First-principles data

| Crystal | System | Theory | Remark | Result |
|---|---|---|---|---|
| reaction of the F⁻ anion with Si(OH)F2–OSi(OH)3 (model compound for SiO2) that cleaves the Si–O linkage in water | microsolvated by 3 extra waters, 1 mol/L etchant, associative route | r²SCAN-D4/SMD//B3LYP-D4 | this method missed its lab check; the change with temperature is unreliable | common logarithm of the transition-state theory (TST) rate per bond per second in 1 molar etchant at 80 °C 3.6 |
| breaking of the silicon-silicon bond in Si(SiH3)F2-SiH3 (a molecular model of silicon) by the HF2⁻ ion in water | microsolvated by 3 extra waters, 1 mol/L etchant, associative route | PBE0-D3(BJ)/SMD//B3LYP-D4 | this method missed its lab check; the change with temperature is unreliable | common logarithm of the transition-state theory (TST) rate per bond per second in 1 molar etchant at 80 °C 1.1 |
| the aqueous cleavage of the Si-N bond of Si(OH)2-NH in the ring Si(OH)2NH(SiH2NH)3 (a cluster model of silicon nitride) by acid hydrolysis with H3O⁺ | 3 further explicit waters, etchant at 1 mol/L, associative path | ωB97M-V/C-PCM//B3LYP-D4 | this method missed its lab check; the change with temperature is unreliable; ωB97M-V's Si-N barriers are far below those from measured etch rates | common logarithm of the transition-state theory (TST) rate per bond per second in 1 molar etchant at 80 °C 5.3; common logarithm of the transition-state theory (TST) rate per bond per second in 1 molar etchant at 160 °C 4.7 |
| the aqueous cleavage of the Si-N bond of Si(OH)3-N(CH3)2 (a cluster model of SiCN) by water (helped by H3PO4) | 3 further explicit waters, etchant at 1 mol/L, associative path | PBE0-D3(BJ)/SMD//B3LYP-D4 | this method missed its lab check; the change with temperature is unreliable; ωB97M-V's Si-N barriers are far below those from measured etch rates | common logarithm of the transition-state theory (TST) rate per bond per second in 1 molar etchant at 80 °C 8.6; common logarithm of the transition-state theory (TST) rate per bond per second in 1 molar etchant at 160 °C 9.3 |